DFT results

Formula, Symmetry, Theory, Compression modulus [GPa]
orthorhombic SnCd2S3, Immm, DFT (PBEsol), 73
Ti2Cr3Mo, R-3m, DFT (PBEsol), 211
tetragonal InMg3N3, P4/mmm, HISS, 107
K2AuBrCl3, Amm2, hybrid DFT (HSE06), 12
tetragonal NiPd2V, P4/mmm, DFT (PBEsol), 216
Ga3SnCN3, Pm, DFT (PBEsol), 167
monoclinic LiNa3Cs2P2, Pm, DFT (PBEsol), 17
Zr2TiGa, P4/mmm, DFT (PBEsol), 113
monoclinic WZrO4, Pc, PET-OMat-S (machine-learned potential), 212
hexagonal OsZrSi, P-62m, DFT (PBEsol), 227
monoclinic AlGaIn3As5, Cm, DFT (r2SCAN), 64
tetragonal RuW2Ta2, I4/mmm, DFT (PBEsol), 282